First-principles data

1. Rh<sub>2</sub>Si [Pnma]: RPBE + defect scattering theory (remark: not checked against measurements) residual resistivity per at.% of excess Rh (dilute limit, with Rh on Si's site as the compensating defect) 56.9 μΩ cm